Calculated properties

trigonal FrAg3S2 (P-3m1, no. 164)
functional: DFT-r2SCAN
directional harmonic mean hole mass ⟨1/m_h*⟩⁻¹: 0.636 m_e
Voigt–Reuss–Hill shear modulus: 7.10 GPa
polycrystalline Young's modulus (Hill): 17.94 GPa
elastic stiffness constant C11: 31.85 GPa
elastic stiffness constant C12: 12.01 GPa

S (P3221), at 1.5 GPa
functional: r²SCAN+D3(BJ)
directional harmonic mean hole mass ⟨1/m_h*⟩⁻¹: 1.275 m_e

triclinic C6H8B2Te4 (P-1, no. 2), at p = 0.5 GPa
functional: rVV10
directional harmonic mean hole mass ⟨1/m_h*⟩⁻¹: 1.018 m_e

AuInS2 (P42/m), +0.5% biaxial strain in the (001) plane
functional: DFT-r2SCAN
remark: doubtful: it relaxed to a cell whose proportions differ from the given one's by over 8%
directional harmonic mean hole mass ⟨1/m_h*⟩⁻¹: 1.195 m_e
strain-induced change in total energy: 0.011 meV atom⁻¹
average in-plane stress (σ_xx + σ_yy)/2 (tensile > 0): 0.059 GPa

monoclinic Pb7S5Se2 (C2/m, no. 12)
functional: DFT-r2SCAN
remark: doubtful
directional harmonic mean hole mass ⟨1/m_h*⟩⁻¹: 0.148 m_e

trigonal SiC (P3m1, no. 156), [11-20], [0001] shear strain component = +2.25%
functional: DFT (LDA)
directional harmonic mean hole mass ⟨1/m_h*⟩⁻¹: 0.621 m_e
median ħω of optical transitions: 7.307 eV
strain-induced change in total energy: 2.613 meV atom⁻¹
shear component of the stress tensor: 3.660 GPa
experiment: unstrained SiC (α, hexagonal, P63mc): hole mass 1 m_e

N (C2/m), at 2 GPa
functional: HLE16
remark: doubtful
directional harmonic mean hole mass ⟨1/m_h*⟩⁻¹: 5.299 m_e

triclinic CsB3S5 (P1, no. 1)
functional: DFT-r2SCAN
directional harmonic mean hole mass ⟨1/m_h*⟩⁻¹: 2.117 m_e

Sc3Ga2Al2N7 (R3m), -1.2% uniaxial strain along [11-20]
functional: DFT-r2SCAN
directional harmonic mean hole mass ⟨1/m_h*⟩⁻¹: 0.623 m_e
strain-induced change in total energy: 1.789 meV atom⁻¹
σ_uniaxial (tensile > 0): -4.864 GPa

tetragonal Na2AlH5 (P4/mmm, no. 123), under biaxial strain of +3.6% in the (110) plane, other dimensions fixed
functional: AM05
directional harmonic mean hole mass ⟨1/m_h*⟩⁻¹: 0.988 m_e
strain-induced change in total energy: 6.143 meV atom⁻¹
average in-plane stress (σ_xx + σ_yy)/2 (tensile > 0): 2.026 GPa

orthorhombic CH4N2Se (P2_12_12, no. 18), at p = 2 GPa
functional: DFT (LDA)
remark: doubtful
directional harmonic mean hole mass ⟨1/m_h*⟩⁻¹: 0.973 m_e

delafossite AgInO2 (R-3m, no. 166), under biaxial strain of -3% in the (11-20) plane, other dimensions fixed
functional: DFT-r2SCAN
remark: doubtful
directional harmonic mean hole mass ⟨1/m_h*⟩⁻¹: 0.749 m_e

tetragonal CaTiO3 perovskite, uniaxial [110] strain of -1.5%
functional: DFT-HSE06
remark: doubtful
directional harmonic mean hole mass ⟨1/m_h*⟩⁻¹: 1.723 m_e

triclinic Cs4AuI2Cl (P-1, no. 2)
functional: PBEsol+D3
remark: doubtful
directional harmonic mean hole mass ⟨1/m_h*⟩⁻¹: 2.683 m_e

CH3N3O2Se (P-1), -0.8% biaxial strain in the (010) plane
functional: r²SCAN+D3(BJ)
remark: doubtful
directional harmonic mean hole mass ⟨1/m_h*⟩⁻¹: 3.655 m_e

tetragonal Cs3TcO4 (I-42m, no. 121)
functional: DFT-PBEsol
remark: doubtful
directional harmonic mean hole mass ⟨1/m_h*⟩⁻¹: 3.593 m_e